GGA-PBEsol gives orthorhombic Hf2TiFe6Sn3 (Immm, orthorhombic) a density of states within about 0.4 eV of the Fermi level of 0.533 states/eV per atom, a shear modulus (Hill average) of 117.0 GPa, a Young's modulus (Hill average) of 293.6 GPa, a highest zone-centre vibration of the computed cell of 274.4 cm⁻¹, an energy of mixing from TiFe2Sn and HfFe2Sn in the Fm-3m structure of 6.618 meV/atom and a Poisson's ratio (Hill average) of 0.255.

DD-PBE0 gives tetragonal Be2Hg2ZnS5 (I-4m2, tetragonal) a calculated band gap of 2.06 eV.

r²SCAN gives In4AlSb3As2 (Imm2) a density of 5.323 g/cm³, a mean distance to the nearest neighbour of 2.658 Å, a lattice constant a of 4.458 Å, a lattice constant b of 22.27 Å, a lattice constant c of 6.294 Å and a mean distance from the In site to its 4 nearest neighbours of 2.744 Å.

GLLB-SC predicts that MgZnSeS (P1) (+1.2% biaxial strain in the (001) plane) has a calculated smallest direct gap of 3.463 eV.

HSE gives tetragonal HfZrZnIn (I4/mmm, tetragonal) (under an applied pressure of 10 GPa) a volume of 18.4 Å³ per atom.

r²SCAN gives orthorhombic Sr2Ni2Si5Ge (Amm2, orthorhombic) (under an applied pressure of 6 GPa) a lowest optical phonon at the zone centre (negative if imaginary) of 116.0 cm⁻¹.

GGA-PBEsol gives trigonal Ga2AsSb (P3m1, trigonal) (+2.4% uniaxial strain parallel to [11-20]) a volume of 25.9 Å³ per atom.

GGA-PBEsol predicts that trigonal HfNb2Si2C5 (P3m1, trigonal) has a formation energy of 0.01 eV per atom.

r²SCAN gives tetragonal CaZn2GaAl (I-4m2, tetragonal) a density of states within about 0.2 eV of the Fermi level of 0.324 states/eV per atom, a Drude plasma energy (mean over directions) of 6.439 eV, a Drude plasma energy (in the basal plane) of 6.697 eV, a Drude plasma energy (along c) of 5.888 eV, a resistivity times mean free path, ρλ (mean over directions) of 11.61 10⁻¹⁶ Ω m² and a resistivity times mean free path, ρλ (in the basal plane) of 11.04 10⁻¹⁶ Ω m².

optB88-vdW predicts that trigonal InAuNiSn (P3m1, trigonal) (+1.5% (11-20) biaxial strain, out-of-plane dimension fixed) has a density of states within about 0.2 eV of the Fermi level of 0.584 states/eV per atom, a mean Fermi velocity of 6.810 10⁵ m/s and a mean in-plane stress, positive in tension of 2.788 GPa.

GGA-PBEsol gives hexagonal NaRbTe (P-62m, hexagonal) (remark: without LO-TO splitting) a highest zone-center phonon frequency of 123 cm⁻¹.

HSE predicts that tetragonal NbWMo2 (P4/mmm, tetragonal) has a lowest optical phonon at the zone centre (negative if imaginary) of 154.2 cm⁻¹.

r²SCAN predicts that orthorhombic TiRu2RhAl2 (Cmmm, orthorhombic) has an electron-phonon coupling constant λ of 0.151 and an electrons' mean free path at 300 K of 22.22 nm.

HISS predicts that tetragonal CuZn2Ga (P4/mmm, tetragonal) (remark: doubtful) has a mean Fermi velocity of 12.78 10⁵ m/s.

Experimentally, FeSi2 (β-lebeauite, Cmce) has a formation enthalpy of -19.4 kcal/mol (298 K). r2SCAN+rVV10 predicts that FeSi2 (I4/mcm) (remark: not the ground state) has a formation energy of -0.12 eV per atom.

rVV10 predicts that orthorhombic germanium(II) telluride (Cmc21, orthorhombic) (constrained to the SiTe lattice) has a lowest optical phonon at the zone centre (negative if imaginary) of 15.66 cm⁻¹.